Formula, Symmetry, Method, Enthalpy of mixing ΔH_mix from the Cm end members TaNb3P4 and TaNb3N4 [meV per atom]
monoclinic N2Nb3P2Ta, Cm, DFT-HSE06, 279.8